DFT results

At the PET-OMAD-S (machine-learned potential) level, TiSi₄C₅ [I-4m2] shows an E_f of -0.18 eV/atom.
At the HSE06 level, Ta5As2P3 [P-6m2] shows an E_f of -0.96 eV/atom.